Computed values

BeIn2S4 in I-42m was studied in DFT (r2SCAN), where its shear modulus equals 24 GPa and its Young's modulus equals 62 GPa.
Within DFT (r2SCAN), the vanadium manganese boride VMn2B4 in Immm is found to have a shear modulus of 221 GPa and a Young's modulus of 515 GPa.
Ba4FeNbO8 in Cmmm (double counting: following, bands: pbesol, kelvin: 600) was studied in PBEsol+DMFT at 600 K, where its magnetic ions' share of the states at the poorer edge of that gap equals 1 %.
MnFe4 intermetallic in Fmmm was studied in DFT (r2SCAN) (remark: not an altermagnet), where its spin polarisation of a current along its best direction equals 0.00 %, its largest altermagnetic splitting equals 0.00 eV and its mean altermagnetic splitting equals 0.000 eV.
Within DFT (r2SCAN), Ba3SrO4 in Amm2 is found to have a volume of 20.4 Å³/atom.
Within the RPA on formation and cohesion (on r2SCAN's orbitals), Nb2TcOs in Fm-3m is found to have a cohesive energy by the RPA of 7.68 eV per atom and a formation energy by the RPA of -0.30 eV per atom.
Within DFT (r2SCAN), the niobium vanadium oxide Nb3VO8 in Cm is found to have a volume of 13.4 Å³/atom.
BaSiTeO6 in P312 was studied in r2SCAN+rVV10, where its bulk modulus equals 120 GPa.